Calculated properties

| crystal | space group | system | theory | remark | result |
|---|---|---|---|---|---|
| a shorted capacitor of wurtzite Ga0.67Sc0.33N (0001) between Pd(111) electrodes | - | 8 cation planes thick, ordered alloy with zigzag chains of the rarer cation, fcc Pd strained to fit the film, abrupt single-domain model, planes counted from the interface that the polarization points away from | r2SCAN+rVV10 | not checked against measurements | average atoms-in-molecules (AIM) charge per cation in cation layer 7 1.70 e; average atoms-in-molecules (AIM) charge per cation in cation layer 8 1.54 e |
| reaction AlH3(N(CH3)3)* → AlH2(N(CH3)3)* + H* on Al/Ni-terminated NiAl(110) precovered with 1.2 iPr-dad per nm² | - | 1.64 nm² cell, iPr-dad: 1,4-diisopropyl-1,4-diazabutadiene | harmonic transition-state theory on r2SCAN+rVV10//rev-vdW-DF2 | the same calculation in rev-vdW-DF2 missed its lab check on clean surfaces' barriers; may be too fast, as any rise to the separated fragments isn't counted | log10 of the forward rate constant in s⁻¹ at 200 °C 12.8; log10 of the forward rate constant in s⁻¹ at 300 °C 12.9; log10 of the forward rate constant in s⁻¹ at 400 °C 12.9; log10(reaction probability per collision from the gas) at 300 °C, site blocking by the layer ignored 0.0 |
| monoclinic hafnium oxide | - | N-Ti pair (Nᵢ–Ti_Hf), net spin 0 μB at charge +3 and 1 μB at charge +2, in a metastable form at charge +2 | HISS | it has rearranged away from the named sites; the host also self-traps holes; such values missed their lab check | PL FWHM (0 K, hole capture, initial charge +2) 0.57 eV |
| dissociation of adsorbed Al(CH₃)Cl₂ into adsorbed AlCl₂ and CH₃ on the Al-terminated (110) surface of D0₂₃ ZrAl₃ | - | - | r2SCAN+rVV10//rev-vdW-DF2 | the same calculation in rev-vdW-DF2 missed its lab check; the top lies below the separated reactants or products | barrier height from the adsorbed reactant to the transition state 0.30 eV; transition-state level on the energy profile, with the gas-phase reactant as zero -1.74 eV |
| interstitial Fe atom in amorphous hydrogenated silicon nitride, a-SiN:H, containing 20 at.% H | - | Fermi level at mid-gap | r²SCAN | not checked against measurements; the glass is a bond-switching model; no lower charge was tried; the guest binds to a flaw of the glass in some cells | thermodynamically stable charge state 0.00 e |
| MgZnO2 (Pmc21) with H on 6.25% of the O sites (2.6×10²¹ cm⁻³) | - | ordered alloy, periodic array of neutral dopants, site beside 2 Mg and 2 Zn, at the undoped r2SCAN lattice, site symmetry m, no spin-orbit coupling | HSE06 on r2SCAN geometries | not checked against measurements; another form is close in energy, and other methods may prefer it | number of conduction electrons per impurity atom 1 |
| gas-phase dissociative ionization e⁻ + Hf(NMe2)2(NEtMe) → Hf(NMe2)(NEtMe) + NMe2⁺ (rearranged) + 2 e⁻ | - | - | ωB97M-V//ωB97X-D3(BJ) | not checked against measurements | 0 K thermochemical threshold energy 9.50 eV |
| the gas-phase insertion CoCl2 + SiF2 → Co(SiClF2)Cl | - | - | transition-state theory with Eckart tunneling on r2SCAN-D4//ωB97X-D3(BJ) | the same calculation in ωB97M-V missed its lab check on rates; in ωB97M-V at 300 °C it's limited by collisions, so only an upper bound; overstated, as the saddle lies below the reactants; may be far slower at low pressure | log10 of the bimolecular rate constant in cm³/(molecule·s) at 100 °C (high-pressure limit) -9.5; log10 of the bimolecular rate constant in cm³/(molecule·s) at 200 °C (high-pressure limit) -9.4; log10 of the bimolecular rate constant in cm³/(molecule·s) at 300 °C (high-pressure limit) -9.4; log10 of the bimolecular rate constant in cm³/(molecule·s) at 400 °C (high-pressure limit) -9.3 |
| adsorbate-free cubic-phase TaN(100) with structural distortion | - | Si atom (bonded to H and 3 C) of intact adsorbed SiHMe3, coverage 0.65 per nm² | RPBE ΔSCF on r2SCAN+rVV10 geometries | its lab check passed, but had no case like this; the thin slab distorts; the surface is metastable, as it has a lower form; the slab is probably too thin, so it may be 0.4 eV off; at best metastable, as a reacted form is lower; the hole is probably overscreened in this small cell | Si 2p3/2 binding energy (referenced to the Fermi level, calibrated to one measured line) 101.72 eV |
| pristine (101̄0) surface of wurtzite ZnO | - | ordered monolayer of the thiol C6H5F9S (R-SH → RS* + H*, R = 1H,1H,2H,2H-perfluorohexyl, H* on a surface anion), 2.39 molecules per nm², 2 per cell | rev-vdW-DF2 | - | number of gauche dihedrals in the tail chains 0 per cell; mean number of adsorbate–substrate bonds 2 per molecule; average adsorbate–substrate bond length d(S–Zn) 2.40 Å |
| NbC | Fm-3m | F trapped at a vacancy of Nb, F next to 5 Nb and 7 C, host C displaced off the lattice sites, including the vacancy's formation, F taken from HF with release of H2, removed Nb referred to the pure element | r²SCAN | not checked against measurements; the defect's cell may have distorted, which slightly raises its energy | solution energy E_sol excluding zero-point energy 5.08 eV; heat of solution with zero-point correction 5.01 eV |
| reaction Ti(N(CH3)2)3(Cp)* + H* → Ti(N(CH3)2)3* + CpH* on N/Ti-terminated TiN(100) | - | - | optB88-vdW//rev-vdW-DF2 | this method puts whole depositions too far uphill | reaction energy E_rxn, non-interacting separate adsorbates -0.91 eV |
| gaseous GeHFCl | - | name: chlorofluorogermyl radical | binary-encounter-Bethe (BEB) theory on G0W0 levels//ωB97X-D3(BJ) | not checked against measurements | total electron-impact ionization cross section at 10 eV 0.0100 Å²; total electron-impact ionization cross section at 12 eV 0.174 Å²; total electron-impact ionization cross section at 15 eV 0.950 Å²; total electron-impact ionization cross section at 20 eV 2.75 Å²; total electron-impact ionization cross section at 30 eV 5.34 Å²; total electron-impact ionization cross section at 50 eV 7.46 Å² |
| SiO₂(101) surface (α-cristobalite) bearing 4.9 OH/nm² as single silanols | - | reaction O-WF5* + AlMe3 → O-WMeF4* + AlMe2F (ligand swap with a co-reactant; following O-H* + WF6 → O-WF5* + HF; the grafted W is bonded to one O of the surface), 1.63 nm² cell | transition-state theory on HSE06-D3(BJ)//r2SCAN+rVV10 with a ωB97M-V cluster correction | not checked against measurements; a higher saddle may lie on the way; a lower path may exist | log10 of the rate constant in s⁻¹ from the adsorbed state at 400 °C 3.8 |
| monoclinic zirconia | - | Tc substitutional on Zr (TcZr), net spin 2 μB at charge +1 and 3 μB at charge 0 | HISS | - | configuration-coordinate difference ΔQ between the q = +1 and q = 0 equilibrium geometries 3.57 amu^½ Å; maximum atomic displacement between charge states +1 and 0 0.42 Å |
| the aqueous cleavage of the Si-C bond of SiF3-C(SiH3)3 (a cluster model of SiC or SiCO) by F⁻ | - | 3 further explicit waters, etchant at 1 mol/L, associative path | r2SCAN-D4/SMD//B3LYP-D4 | this method missed its lab check; rough, as its top isn't a saddle | activation free energy at 25 °C (largest rise from the reactants or any earlier minimum) 81.4 kJ mol⁻¹; log10 of the pseudo-first-order Eyring rate constant per bond in s⁻¹ at 25 °C and 1 mol/L etchant -1.5 |
| gallium nitride | - | Ag substitutional on Ga (AgGa), charge -1, spin 1/2, about C3v symmetry, nucleus: Ga with 4 N at 1.95 to 1.96 Å, 7.3 Å from the atom with the most spin | PBEsol on HSE06 geometries | the isotropic part lacks core polarization | A_iso(⁶⁹Ga) 14.7 MHz; Ga-69 dipolar hyperfine constant A_dip (A∥ = A_iso + 2A_dip) 0.95 MHz |
| diamond-cubic Ge | Fd-3m | P on Ge's site next to interstitial O, at the measured lattice, charge +1, Cs symmetry, atom: the defect's P, with 1 O and 3 Ge as neighbours | r²SCAN | - | Einstein frequency along the stiffest axis (all other atoms fixed) 568 cm⁻¹; ν̃_E (intermediate-stiffness axis, all other atoms fixed) 349 cm⁻¹; Einstein wavenumber along the softest principal axis (all other atoms fixed) 341 cm⁻¹ |
| diffusion of the interstitial B along the (114)[1-10] symmetric tilt grain boundary in C11b WSi2 | - | - | r²SCAN | not checked against measurements | E_segr vs the same defect in bulk WSi₂ (<0 = bound) -1.84 eV |
| ordered Hf₀.₅Zr₀.₅O₂ | Pc | W-F pair (WHf–FO), polar orthorhombic phase, Hf and Zr in alternate (001) planes, charge 0, spin 3/2, on the O site with 2 Hf and 1 Zr at a mean 2.11 Å, about C1 symmetry, nucleus: F with 1 W at 2.20 Å, 1 Zr at 2.28 Å, 1 Hf at 2.32 Å and 1 O at 2.52 Å, part of the defect, 2.2 Å from the atom with the most spin | PBEsol on HSE06 geometries | in a test radical the isotropic part was over 25% off the all-electron value | ¹⁹F isotropic hfc constant 15.7 MHz; ¹⁹F axial hyperfine parameter (A∥ − a_iso)/2 9.32 MHz |
| amorphous In-Ga-Zn oxide (In:Ga:Zn = 1:1:2) | - | In atom (bonded to 6 O; 3.54 Å from the defect) at interstitial H (charge -1; as H on metal; nearest metals Zn at 1.6 Å, Zn at 1.9 Å, Ga at 2.5 Å, Zn at 2.6 Å and Ga at 3.0 Å) | LAK on r2SCAN geometries | such values missed their lab check, which had only other elements; a learned potential made the glass; usually not the lowest form at this charge | ¹¹⁵In quadrupolar coupling constant C_Q -153 MHz |
| Sn(CH₃)₄···O pre-reaction complex for gas-phase abstraction leading to Sn(CH₂)(CH₃)₃ + OH | - | triplet | ωB97X-D3(BJ) | - | entropy minus the summed entropies of the isolated reactants, all at 1 bar and 298 K -78.7 J/(mol K); Hirshfeld charge of the first reactant fragment -0.04 e; total spin population on the atoms of the first reactant 0.04 |
| Co(CO)₃(NO)/CoSi₂(111) (Si termination, CO precoverage 3.6 nm⁻²) | - | 1.12 nm² cell | r2SCAN+rVV10//rev-vdW-DF2 | the same calculation in rev-vdW-DF2 missed its lab check on clean surfaces | adsorption energy ΔE_ads (exothermic negative) -0.83 eV |
| interstitial B at the coincidence interface of B20 CoSi(001) with Ta-terminated WC-type TaN(0001) | - | one solute atom per 1.54 nm², matched at 8:21 surface cells, rotated by 0°, TaN strained by -0.5% and -1.5% | r²SCAN | this method missed its lab check; an idealized interface, with no sites tried inside the TaN; r2SCAN probably overstates its magnetism; the host has moments that may be an artifact; the interface was relaxed in a higher electronic state; the conductor would break within itself first | solute-induced change in the work of separation per solute atom in the Rice-Wang model, solute on the TaN side after fracture (negative = embrittling) -0.09 eV; change in work of separation per unit area, solute on the TaN fracture surface -0.01 J/m2 |
| intermediate of the gas-phase ligand exchange Ta(N(CH3)2)5 + SiH2Cl2 → Ta(N(CH3)2)4Cl + SiH2ClN(CH3)2 | - | singlet, with both the old and the new bonds | ωB97X-D3(BJ) | - | scissile Ta–N bond distance 2.33 Å; Ta-N Mayer bond order (bond broken by the reaction) 0.40; scissile Si–Cl bond distance 2.21 Å; Si-Cl Mayer bond order (bond broken by the reaction) 0.78; Ta–Cl distance (bond formed in the reaction) 2.64 Å; Mayer bond order of the new Ta–Cl bond made by the reaction 0.49 |
| amorphous 10:1:1 indium-gallium-zinc oxide | - | O atom (bonded to 4 In at 2.13 to 2.24 Å), defect-free, quenched sample 5 | r2SCAN with semicore states | such values missed their lab check; a learned potential made the glass | electric quadrupole coupling constant C_Q of the O-17 nucleus -2.22 MHz |
| single K atom on freestanding monolayer 1H-MoS₂ with a top-and-bottom S pair both substituted by O | - | - | rev-vdW-DF2 on r2SCAN+rVV10 geometries | the same calculation in r2SCAN+rVV10 missed its lab check | binding strength at the deepest site, measured from the isolated atom (positive if bound) 2.05 eV; energy at the top of the pass-through barrier, relative to the atom far from the sheet 7.21 eV; energy relative to an adatom on the pristine sheet at its deepest site -0.44 eV; relative energy of the pass-through transition state (zero: adatom on pristine sheet) 8.82 eV |
| amorphous In-Zn oxide (In:Zn = 1:3) | - | O atom (bonded to 1 In and 3 Zn; 2.92 Å from the defect) at an O vacancy (charge +2; the missing O was bonded to 1 In and 3 Zn; nearest metals Zn at 2.1 Å, Zn at 2.1 Å, In at 2.5 Å, Zn at 2.8 Å and In at 3.3 Å) | LAK on r2SCAN geometries | such values missed their lab check; a learned potential made the glass | electric quadrupole coupling constant C_Q of the O-17 nucleus -2.61 MHz |
| rutile tin dioxide | P4₂/mnm | Rh substitutional on Sn (RhSn), charge +1, spin 1, about D2h symmetry, nucleus: O with 1 Rh at 1.95 Å and 2 Sn at 2.14 Å, 1.95 Å from the atom with the most spin, mean of 2 alike | r2SCAN on HSE06 geometries | in a test radical the isotropic part was over 25% off the all-electron value | ¹⁷O isotropic hyperfine coupling constant -8.55 MHz; anisotropic part b of the ¹⁷O hyperfine interaction (A∥ = a_iso + 2b) -9.14 MHz |
| molybdenum disulfide | - | Mo primary knock-on atom (PKA), 2H polytype, bonded to 6 S, 150-atom cell at 0 K, at r2SCAN+rVV10's lattice, kicked along [-1 0.5 0.5 0.29], 24° from pointing at a bonded neighbour, on a line that passes 1.0 Å from the S atom 2.2 Å ahead, one trajectory after a recoil of 20.6 eV | RPBE on r2SCAN geometries | not checked against measurements; run without spin, though a magnetic state lies lower | stored energy E_stored of the displacement damage after structural relaxation 8.51 eV |
| Re adatom on a free-standing 1T-TiS₂ monolayer containing a single top-layer S vacancy | - | where it lands from below | r2SCAN+rVV10 | - | q_Bader(Re) 0.26 e; site-projected moment of Re (Hirshfeld scheme) 0.66 μB; total magnetisation 1.96 μB; shortest Re-S distance 2.23 Å; shortest Re-Ti distance 2.65 Å |
| bond-breaking step MoOCl₃* → MoCl₃* + oxygen adatom on molybdenum (110) with a preadsorbed CO density of 10.7 nm⁻² | - | 1.12 nm² cell | harmonic transition-state theory on optB88-vdW//rev-vdW-DF2 | the same calculation in rev-vdW-DF2 missed its lab check on clean surfaces' barriers; the saddle has no imaginary mode on a rigid slab; an earlier saddle may be higher; may be too fast, as any rise to the separated fragments isn't counted | log10(reaction probability per collision from the gas) at 300 °C, site blocking by the layer ignored -3.9 |